DFT results

crystal	symmetry	system	functional	result
Sr2InTaO6	No. 12	-	DFT-HSE06	high-frequency dielectric constant 3.92; refractive index 1.98; linear birefringence 0.017; sub-bandgap reflectance 0.108; electronic polarisability 15.8 Å³ per formula unit
SrCa2As2	P-3m1	electrons	r2SCAN + spin-orbit coupling	highest power factor normalised by the relaxation time at 300 K 12 ×10¹⁰ W/(m K² s); highest power factor normalised by the relaxation time at 600 K 33 ×10¹⁰ W/(m K² s); highest power factor normalised by the relaxation time at 900 K 48 ×10¹⁰ W/(m K² s)